DFT results

| Compound | Theory | Remark | Result |
|---|---|---|---|
| Fd3̄m ScNi₂(111) on P6/mmm TaB₂(101̄1) | r2SCAN+rVV10 | - | ideal work of separation 4.17 J/m²; shortest interatomic distance across the interface 2.04 angstrom; contact potential difference 0.32 eV |
| Os(0001)/ZrC(001) (rock salt type) interface | r2SCAN+rVV10 | - | ideal work of separation 3.34 J/m²; min(W_sep, 2γ_metal) 3.34 J/m²; contact angle 95 degrees; interlayer distance at the interface 1.54 angstrom |
| P6̄m2 MoP(101̄1) on P6₃/mmc C(0001) | r2SCAN+rVV10 | - | ideal work of separation 0.50 J/m²; shortest interatomic distance across the interface 3.22 angstrom; contact potential difference -0.02 eV |
| Fm-3m Be2C(111) on R-3m KErS2(0001) | r2SCAN+rVV10 | - | ideal work of separation 0.20 J/m²; shortest interatomic distance across the interface 3.38 angstrom; interfacial dipole shift 0.34 eV |
| I4/mcm Hf2Ge(112) on C2/c Ta2O5(100) | r2SCAN+rVV10 | this method failed a lab check: work of separation | ideal work of separation 2.23 J/m² |
| Fddd TiGe₂(010) on Pnma SrCaSi(100) | r2SCAN+rVV10 | this method failed a lab check: work of separation | ideal work of separation 1.52 J/m² |
| R-3m Sb(0001) on I4/mcm Mo2B(101) | r2SCAN+rVV10 | - | ideal work of separation 2.34 J/m²; shortest interatomic distance across the interface 2.37 angstrom; contact potential difference 0.03 eV |
| Cmcm Sr2Ta2O7(010) on P21/c Ba3As14(010) | r2SCAN+rVV10 | - | ideal work of separation 0.31 J/m²; shortest interatomic distance across the interface 2.72 angstrom; interfacial dipole shift -1.66 eV |
| Pnma Sb₂S₃(100) on I4₁/a CaWO₄(001) | r2SCAN+rVV10 | - | ideal work of separation 0.26 J/m²; shortest interatomic distance across the interface 2.77 angstrom; interfacial dipole shift -0.16 eV |
| Pm3̄m FeNi₃(100) on P4₂/nmc ZrO₂(001) | r2SCAN+rVV10 | this method failed a lab check: work of separation | ideal work of separation 1.93 J/m² |
| R3̄m NaLuS₂(101̄4) on I4₁/amd In₂S₃(001) | r2SCAN+rVV10 | - | ideal work of separation 0.96 J/m²; shortest interatomic distance across the interface 2.61 angstrom; interfacial dipole shift -0.88 eV |
| R3̄m PtCoO₂(0001) on P2₁/c SrNb₂O₆(011) | r2SCAN+rVV10 | this method failed a lab check: work of separation | ideal work of separation 1.52 J/m² |